Calculated properties

crystal & symmetry & system & theory & remark & unstable stacking energy, atoms relaxed laterally as well as along the fault normal [mJ/m²] & position of the unstable stacking fault as a fraction of the slip vector (normal and lateral relaxation) \\
\hline
SiC & F-43m & slip by 1/2[1-10] on (111), in the shuffle set, with 2×10²⁰ free holes per cm³ & r2SCAN & not checked against measurements & 3790 & 0.5 \\